MoReS6 (P4/m), at 4 GPa by PBEsol => volume 19.6 Å³/atom